DFT results

crystal; symmetry; system; theory; remark; formation energy [eV atom⁻¹]
Sn3Ge3N8; No. 146; -; DFT (PBE); doubtful: it includes the strain energy of another functional's geometry; 0.3
InLiO; Pma2; -; optB88-vdW; -; -1.4
HgZnSSe; No. 160; -; DFT (PBEsol); -; -0.4
SnGeSe2; No. 123; -; DFT (PBE); -; -0.3
MoHf; No. 221; -; PET-OMat-S (machine-learned potential); -; 0.0
GeSb2Se4; No. 119; -; DFT (LDA); -; -0.1
Ru2Pt; P-62m; -; PET-OMat-S (machine-learned potential); -; 0.1
Zn4Se3Te; Cm; -; DFT (LDA); -; -0.6
ScSbTe3; No. 160; -; PBE+D3(BJ); -; -0.7
NiPdCs4As4; No. 12; -; DFT (PBEsol); -; -0.5
Ta3SnS8; -; sheet; SevenNet-l3i5 (machine-learned potential); -; -0.8
NbTa3Se10; No. 25; -; SevenNet-0 (machine-learned potential); -; -0.4